Computed values

Task: estimate the DFT (PBEsol) result for BaMgSb2Sr (space group Cmc2_1).
Answer: E_f -1.0 eV atom⁻¹

Task: estimate the PET-OMat-S (machine-learned potential) result for WRh3 (space group Pm-3m).
Answer: E_f -0.2 eV atom⁻¹

Task: estimate the MACE-MPA-0 (machine-learned potential) result for SrSb2Sc2O7 (space group R32).
Answer: E_f -2.6 eV atom⁻¹

Task: estimate the DFT (PBEsol) result for LuN2OTa (space group Ima2).
Answer: E_f -2.0 eV atom⁻¹

Q: What does DFT-LDA give for BCK (space group P-6m2)?
A: The E_f is 0.1 eV atom⁻¹.

Q: What does PET-OMAD-S (machine-learned potential) give for Li2SSnTe2 (space group P3m1)?
A: The E_f is -0.6 eV atom⁻¹.

Task: estimate the WC result for Cu2GaScTe4 (space group I-4) (remark: doubtful: it includes the strain energy of another functional's geometry).
Answer: E_f -0.3 eV atom⁻¹

Q: What does PET-MAD-S 1.6 (machine-learned potential) give for Al2Ti (space group P2/m)?
A: The E_f is -0.4 eV atom⁻¹.